Computed values

Q: What does r2SCAN+rVV10 give for the etch step (*C)2Si(OH)2 + H2O(g) → (*C)Si(OH)3 + *CH (H2O breaking the Si-C back bond; once the site has reacted with 1 H2O) on 4H-SiC(0001), with one H on each top Si atom (0.98 nm² cell) (remark: not checked against measurements; on the hexagonally stacked one of this polytype's two terraces)?
A: The adsorption energy ΔE_ads of the unreacted species (more negative = more strongly bound) is -0.42 eV and the ΔE_rxn from isolated reactants to product is -0.58 eV.

Task: estimate the HSE result for amorphous indium tin zinc oxide (In:Sn:Zn = 1:1:1 in atomic ratio) with interstitial hydrogen (150-atom model no. 1, EF = E_CBM, chemical potential from ½H2) (remark: a learned potential made the glass; the activation energy is too high, to judge by measurements on In-Ga-Zn oxides).
Answer: sum of the lowest formation energy and the long-range migration barrier, charge +1 -0.04 eV

Q: What does r²SCAN give for a Zn atom (bonded to 4 O; 2.54 Å from the defect) at interstitial H (charge -1; as a hydroxyl; nearest metals Zn at 2.2 Å, Zn at 2.4 Å, Zn at 2.5 Å, In at 2.7 Å and In at 2.7 Å) in amorphous In-Zn oxide (In:Zn = 1:2) (remark: not checked against measurements; a learned potential made the glass; metals trap two of the electrons, and in HSE06 such forms are almost never as stable as charge +1; includes a lasting rearrangement of the glass; without the cell's charged background, about 0.2 eV higher per unit of positive charge; with the core hole its sign may differ)?
A: The ΔEB(Zn 1s, initial state) with respect to the pristine-film Zn average is -0.08 eV and the initial-state contribution to the Zn 1s binding energy shift, referenced to the same atom with no defect present is 0.10 eV.

Q: What does r2SCAN-D4//ωB97X-D3(BJ) give for the gas-phase dissociative electron attachment e⁻ + CoCp(PF3) → Co(PF3) + Cp⁻ (remark: not checked against measurements)?
A: The reaction threshold energy from thermochemistry at 0 K is 2.39 eV.